Computed values

aqueous reaction Si(NH₂)₃-N(SiH₃)₂ + OH⁻ (Si–N scission, SiN_x cluster model), associative attack at 1 molar etchant, with 3 more water molecules included explicitly
functional: DLPNO-CCSD(T)/CBS//B3LYP-D4 plus ωB97M-V/SMD solvation
remark: this method missed its lab check; the change with temperature is unreliable; ωB97M-V's Si-N barriers are far below those from measured etch rates
log10(k_Eyring/s⁻¹) per bond at 80 °C with 1 mol/L etchant: 1.4

reaction SiH₂(SiH₃)-SiH₃ + NH₃ (Si-Si cleavage, aqueous, Si cluster model), adduct-free direct pathway, 1 M etchant, 3 added explicit waters
functional: PBE0-D3(BJ)/SMD//B3LYP-D4
remark: this method missed its lab check; the change with temperature is unreliable
log10(k_Eyring/s⁻¹) per bond at 80 °C with 1 mol/L etchant: -10.3

the aqueous cleavage of the Si-H bond of SiF3-H by OH⁻, 3 further explicit waters, etchant at 1 mol/L, associative path
functional: r2SCAN-D4/SMD//B3LYP-D4
remark: this method missed its lab check; the change with temperature is unreliable
log10(k_Eyring/s⁻¹) per bond at 80 °C with 1 mol/L etchant: 1.0

splitting of the Si–O linkage of Si(NH₂)(OH)₂-OSiH₃ (a molecular model of silicon oxynitride) by the F⁻ anion in aqueous media, associative attack at 1 molar etchant, with 3 more water molecules included explicitly
functional: PBE0-D3(BJ)/SMD//B3LYP-D4
remark: this method missed its lab check; the change with temperature is unreliable
log10(k_Eyring/s⁻¹) per bond at 80 °C with 1 mol/L etchant: 2.1